Calculated properties

Ti5InC4 (R3m) by r²SCAN -> shear modulus 137 GPa, Young's modulus 329 GPa
N$_3$Ti$_2$W$_2$ (R$\bar{3}$m) by r²SCAN -> shear modulus 171.6 GPa, Young's modulus 439 GPa